Computed values

When ZnP2N4 [R-3, No. 148] is calculated with derived from first-order quasi-harmonic phonons in HSE06 (with r²SCAN's k-mesh correction), the thermoelastic relaxation strength at 300 K by HSE06 is 1.39 parts per thousand.